Calculated properties

formula, symmetry, system, method, remark, ΔE_sub [eV]
laitakarite (Bi4Se3), -, "substitutional Au impurity at the Bi site (Au(Bi)) (3-fold site), sublattice concentration 1/16", rVV10, -, 0.82
IrP2, P21/c, "Ru substituting for Ir, 1 in 12", vdW-DF-cx, doubtful: it includes the strain energy of another functional's geometry, 0.86